DFT results

Calculations on cesium palladium fluoride (Cs2PdF4) (I4/mmm) with r2SCAN+rVV10 yield a magnetization M of 0.00 μB/atom. Calculations on lithium silver titanium selenide (LiAg3TiSe4) (P-43m) with r2SCAN+rVV10 yield a magnetization M of 0.00 μB/atom. With DFT (PBE), we obtain for thallium lanthanum fluoride (Tl2LaF5) (C2/c) a magnetization M of 0.00 μB/atom. Calculations on antiperovskite FeCo3N with r2SCAN meta-GGA yield a magnetization M of 1.60 μB/atom. Calculations on FeB2O4 (I-4) with r2SCAN+U yield a magnetization M of 0.00 μB/atom. Calculations on K2In4O7 (P-31m) with r2SCAN meta-GGA yield a magnetization M of 0.00 μB/atom. Calculations on ordered PbBr0.5Cl1.5 (Pmn21) with r2SCAN+rVV10 yield a magnetization M of 0.00 μB/atom. Calculations on cesium scandium telluride (CsScTe2) (I-42d) with r2SCAN meta-GGA yield a magnetization M of 0.00 μB/atom.